First-principles data

DFT-HSE06 run on monoclinic zirconium(IV) oxide (P2_1/c), Fe_Zr defect, charge +1, spin 5/2, about C1 symmetry, nucleus: Zr with 7 O at 2.04 to 2.29 Å, 3.15 Å from the atom with the most spin (remark: hardly checked against measurements for such a metal; the isotropic part is numerically unsure by about 3 MHz; the isotropic part lacks core polarization) finished: zirconium-91 principal hyperfine coupling (smallest in magnitude) = -1.92 MHz, ⁹¹Zr hyperfine interaction tensor eigenvalue of second-largest magnitude = -2.45 MHz, ⁹¹Zr hyperfine interaction tensor eigenvalue of greatest magnitude = -3.75 MHz